orthorhombic IrSi (Pnma, No. 62), Fe impurity, Δμ_i ≤ 0 and vacancy E_f ≥ 0 as the only bounds on the rich limits, no limits from other compounds by optB86b-vdW on r²SCAN geometries (remark: the same calculation in r2SCAN missed its lab check; this route is in doubt) => activation energy for Ir-vacancy-mediated diffusion at equilibrium under Ir-rich conditions, referenced to the most stable site 4.17 eV, Si-rich equilibrium activation enthalpy of diffusion via V_Ir, with its most stable site as the zero of energy 2.88 eV